Calculated properties

Gd1 O6 Sb1 Ti1 (Pna2₁) by HSE06 => computed bandgap 4.4 eV
In2 O1 Sr6 (Fm3̄m) by r2SCAN+rVV10 (remark: with most of the surface rearranged) => elongation ratio of the Wulff shape 1, ECS flatness 1, average surface energy of the equilibrium crystal shape 0.623 J m⁻², formation energy of a 5-nanometer particle -0.777 eV atom⁻¹, degree of sphericity of the equilibrium crystal habit 0.98
Al2 Ge1 S1 (I4̄2d), (102) surface, slab: large by the study of adsorption in HSE06 (starting from r2SCAN+rVV10's structures) => ΔE_H* (HSE06) -0.39 eV
As3 La1 Zn3 (Pnma), (100) surface by r2SCAN+rVV10 => ionization potential 4.6 eV
Hf2TiO6 (P42/mnm) by r2SCAN+rVV10 => formation energy -3.6 eV atom⁻¹
B20 manganese monosilicide (P2₁3), (100) surface, slab: large by RPBE => C adsorption energy (RPBE) 2.48 eV, O adsorption energy (RPBE) -0.44 eV, RPBE adsorption energy difference E_ads(C) − E_ads(O) 2.92 eV
Cu4O(AsO4)2 (P-1), (010) surface by r2SCAN => E_surf 0.2 J m⁻²
X2-scandium oxyorthosilicate, Clᵢ center by r2SCAN, against HSE06's band edges => position of the defect's donor level below E_CBM 3.83 eV, acceptor level position above Ev 2.59 eV, depth of the deepest CTL from the closest band edge 2.59 eV
Bi2 La1 (Cmcm) by r2SCAN+rVV10 => magnetization M 0.0 Bohr magnetons per atom
NaBaYF6 (P3) by r2SCAN => modulus of elasticity in shear 34 GPa, Young's modulus 87 GPa
Ca3 O4 Sr1 (Pm3̄m) by r2SCAN+U, scaled to measurement => Mn²⁺ emission energy (r2SCAN+U) 2.04 eV
N1 Zr8 (P3̄m1), nonmagnetic calculation by r2SCAN => average volume per atom 21 Å^3/atom
Li1 S2 Tl1 Zn1 (I4̄m2) by r2SCANh => computed bandgap 2.7 eV
Bi8 Te3 (R3̄m), (011̄5) surface by r2SCAN+rVV10 => E_surf 0.5 J m⁻²
La5 S1 Sb4 (R3̄m), (101̄7) surface by r2SCAN+rVV10 => E_surf 0.8 J m⁻²
rock-salt hafnium nitride, (100) surface by RPBE => H adsorption energy (RPBE) -0.414 eV